When a single gas-phase pair of neutral P and As atoms (vs. E_cm, classical scattering on the repulsive part of V(r), lowest state found) is calculated with scalar-relativistic r²SCAN (remark: not checked against measurements), the momentum-transfer cross section (at 100 eV) is 3.42 Å², the momentum-transfer cross section (at 300 eV) is 1.97 Å², the momentum-transfer cross section (at 1000 eV) is 1.00 Å² and the momentum-transfer cross section (at 3000 eV) is 0.467 Å².